{"compound": "m-HfO₂", "system": "S–Y complex (SO–YHf)", "method": "DFT-HSE06", "remark": "the host may rearrange around S_O–Y_Hf(+5); S_O–Y_Hf(+5) may not be converged; a level of S_O–Y_Hf may be missing", "metastable (+4/+5) CTL above the VBM [eV]": 2.07, "metastable (+4/+5) CTL below the CBM [eV]": 3.62}